Calculated properties

Si2H6 adsorbed on bare α-quartz SiO2(0001), closed by siloxane bridges, coverage 0.70 per nm², intact by r2SCAN+rVV10 (remark: not checked against measurements) => adsorption energy E_ads (negative = exothermic) -0.23 eV
unimolecular gas-phase decomposition of Ir(SiH3)(CO)2 to Ir(CO)2 + SiH3 by CCSD(T)//ωB97X-D3(BJ) (remark: not checked against measurements; includes a large, rough spin-orbit shift) => bond dissociation energy at 0 K 2.91 eV
clean (110)-oriented GaAs surface, C atom (bonded to 2 H, O and C) of intact adsorbed EtOH, coverage 0.74 per nm² by r2SCAN ΔSCF on r2SCAN+rVV10 geometries (remark: not checked against measurements; less sure, as electrons probably drifted into a level that the hole pulls down) => core-level C 1s binding-energy shift (relative to C bonded to 2 H, O and C in gaseous EtOH) -0.39 eV, final-state (screening) part of the C 1s shift (relative to C bonded to 2 H, O and C in gaseous EtOH) -1.81 eV
wurtzite AlN in P63mc, hexagonal, silicon substitutional on nitrogen, net spin 2 μB at charge +1 and 1 μB at charge 0 by HSE06 (remark: the carrier changes its orbital on the way; from an extrapolated curve; such barriers missed their lab check, and real ones can be far lower) => classical electron trapping barrier from configuration-coordinate potential energy curves, defect charge +1 before capture 2.17 eV, classical barrier to hole trapping by the defect in charge state 0, from configuration-coordinate curves 1.07 eV
gas-phase reaction MoOF4 + NH3 → MoOF3(NH2) + HF by PBE0-D3(BJ) => imaginary frequency of the transition state (absolute value) 199 cm⁻¹, d_TS(N-H), breaking bond 1.477 Å, d_TS(Mo-F), breaking bond 2.549 Å, length of the incipient F-H bond at the first-order saddle point 1.009 Å, length of the incipient Mo-N bond at the first-order saddle point 2.078 Å
clean (0001) facet of Ru, reaction Ru(chd)(CO)3 → Ru(chd)(CO)2* + CO* (Ru(chd)(CO)3 = tricarbonyl(1,3-cyclohexadiene)ruthenium) at a full inhibitor layer of 3-hexyne (bound by hexyne → C6H9* + ½ H2; 3.2 per nm²), 1.57 nm² cell by r2SCAN+rVV10 (remark: not checked against measurements) => E(adsorbed products) − E(separated reactants) -0.47 eV
(CH3)3CNH2* on the Si-terminated hexagonal MoSi2(10-11) surface by optB88-vdW//rev-vdW-DF2 (remark: the same calculation in rev-vdW-DF2 missed its lab check) => E_ads (negative if bound) -1.28 eV, formation energy relative to CH4(g), NH3(g) and H2(g) 1.32 eV
AlMe2Cl adsorbed on hydroxylated rutile SnO2(110), with 4.7 terminal OH and 4.7 bridging OH per nm², coverage 0.78 per nm², intact by r2SCAN+rVV10 (remark: at best metastable, as a reacted form is lower in r2SCAN+rVV10; a bond of the surface opens) => minimum Al-O distance between adsorbate Al and surface O 1.85 Å, shortest H···Cl hydrogen-bond distance (surface O-H donor) 1.93 Å, largest change in Al-Cl bond length on adsorption 0.155 Å, largest change in Al-C bond length on adsorption 0.022 Å
isolated neutral Na–V diatomic system, lowest electronic state found, relative to the separate atoms by scalar-relativistic CCSD(T) (remark: not checked against measurements) => interaction energy ΔE_int at 1 Å 57.74 eV, interaction energy ΔE_int at 1.1 Å 37.37 eV, interaction energy ΔE_int at 1.2 Å 24.00 eV, interaction energy ΔE_int at 1.3 Å 15.50 eV, interaction energy ΔE_int at 1.4 Å 10.17 eV, interaction energy ΔE_int at 1.5 Å 6.827 eV
amorphous InGaZnO4 (cooled at 270 K/ps), O atom (bonded to 1 In, 1 Ga and 2 Zn; 3.98 Å from the defect) at interstitial H (charge +1; as a hydroxyl; nearest metals Zn at 2.4 Å, Zn at 2.6 Å, In at 2.7 Å, Ga at 3.0 Å and In at 3.0 Å) by r2SCAN (remark: not checked against measurements; a learned potential made the glass; includes a lasting rearrangement of the glass; without the cell's charged background, about 0.2 eV higher per unit of positive charge; with the core hole its sign may differ) => initial-state oxygen 1s core-electron binding energy minus its mean value in the film without defects 0.38 eV, O 1s BE shift (initial state only, same atom, defective minus pristine) -0.04 eV
gas-phase reaction GeCl3(OtBu) → GeCl3 + OtBu by a collision-limit estimate on CCSD(T)//PBE0-D3(BJ) (remark: not checked against measurements) => log₁₀ of the upper-bound high-pressure-limit rate coefficient in s⁻¹ at 200 °C -21.8, log₁₀ of the upper-bound high-pressure-limit rate coefficient in s⁻¹ at 300 °C -14.6, log₁₀ of the upper-bound high-pressure-limit rate coefficient in s⁻¹ at 400 °C -9.5
Rh(CH2CHCH2)3 adsorbed on Rh(111) precovered with 10.2 O per nm², 1.57 nm² cell by rev-vdW-DF2 => Bader net charge Q_ads 0.62 e, Δφ on adsorption -2.20 eV, highest-frequency harmonic mode of the adsorbate 3134 cm⁻¹
SiO2 film on a relaxed Si0.75Ge0.25(001) substrate, Si atom (bonded to 2 O at 1.62 to 1.65 Å, 1 Si at 2.37 Å and 1 Ge at 2.43 Å; 1.0 Å into the Si0.75Ge0.25 from the interface) in a stack by HSE06 (remark: one small model of the interface; the alloy is an ordered stand-in) => ground-state intrinsic atomic orbital (IAO) charge on the silicon atom 1.09 e
reaction Mo(N(CH3)2)2(NH)* + H* → Mo(N(CH3)2)(NH)* + HN(CH3)2* on Mo/N-terminated β-Mo2N(001) by RPBE//rev-vdW-DF2 (remark: this method puts whole depositions too far uphill) => energy of reaction with all species adsorbed separately -0.32 eV
rutile TiO2, (001) film at -3% biaxial strain, space group P42/mnm by DD-PBE0 on r2SCAN+rVV10 geometries (remark: not checked against measurements) => computed energy gap 3.0 eV
Ga diffusion along the Σ9 (221)[1-10] symmetric tilt grain boundary in fcc Au by PBEsol (remark: the same calculation in r2SCAN missed its lab check) => E_a along [1-10], with any defect formation energy included 0.67 eV, E_a along [11-4], with any defect formation energy included 0.99 eV, minimum activation energy over directions, referenced to bulk diffusion -0.32 eV, lowest grain-boundary diffusion activation energy relative to bulk, including the segregation energy -0.66 eV
gaseous PCl(NEt2), name: chloro(diethylamido)phosphorus by ωB97M-V//ωB97X-D3(BJ) (remark: not checked against measurements) => adiabatic ionization potential 6.36 eV
Ru substituting for Al at the Σ3 (111)[1-10] symmetric tilt grain boundary in CsCl-type RuAl, 1.62 solute atoms per nm² by r2SCAN (remark: not checked against measurements) => segregation energy at the most favorable site relative to the corresponding bulk RuAl site, negative if segregating -0.34 eV
α-Al2O3 in R-3c, Si on Al's site next to interstitial O, charge +1 by r2SCAN (remark: such values missed their lab check) => initial-state O 1s core-level binding energy shift relative to the pristine crystal for an atom 2.5 Å from the defect center 1.32 eV, initial-state O 1s core-level binding energy shift relative to the pristine crystal for an atom 2.9 Å from the defect center 0.53 eV, initial-state O 1s ΔBE referenced to the defect-free host (1 atom, distance to defect center 3.0 Å, algebraic minimum over 2 nonequivalent sites at that distance) 0.23 eV, initial-state O 1s core-level binding energy shift relative to the pristine crystal for an atom 3.0 Å from the defect center (higher value of 2 inequivalent site types at that distance) 0.41 eV
SiO2 layer on Si(001) (model no. 2), Si dangling bond (backed by three Si, a model of the Pb1 centre) near the interface, 1.1 Å into the Si from interface 2, Fermi level at the VBM of Si, against H2 molecules by HISS (remark: one site in one model; not checked against measurements) => formation energy in charge state +1, referenced to the H-passivated site 0.96 eV, formation energy in charge state 0, referenced to the H-passivated site 1.11 eV, formation energy in charge state -1, referenced to the H-passivated site 2.57 eV
gas-phase reaction In(nacnac) → In + nacnac, nacnac: N,N'-dimethyl-2,4-pentanediiminato by r2SCAN-D4//PBE0-D3(BJ) (remark: not checked against measurements; spin-orbit coupling is treated only roughly) => bond dissociation enthalpy at 298 K 324.9 kJ/mol
Si–H bond cleavage in Si(OH)2F-H by HF2⁻ in aqueous solution, 3 further explicit waters, etchant at 1 mol/L, associative path by ωB97M-V/C-PCM//B3LYP-D4 (remark: this method missed its lab check) => complexation free energy at 25 °C (reactant complex minus separated reactants) 4.6 kJ/mol, G(TS1) − G(separated reactants) for Si–F formation at 25 °C 21.0 kJ/mol, Gibbs free energy of the intermediate (adduct) relative to the separated reactants at 25 °C 4.0 kJ/mol, Gibbs free energy of TS2 (Si–H bond cleavage with H transfer) relative to the separated reactants at 25 °C 55.6 kJ/mol, G_rel of the product complex (25 °C, reference: infinitely separated reactants) -104.3 kJ/mol
HNMe2 adsorbed on W(110), with half a layer of O in threefold hollows (2×1), coverage 0.88 per nm², intact by vdW-DF2 => minimum N-W distance between adsorbate N and surface W 2.50 Å
TaN in P-6m2, hexagonal, WC-type structure, in tension along [0001], other stresses relaxed by r2SCAN => [2-1-10] lateral strain at a longitudinal tensile strain of 15% -1.6 %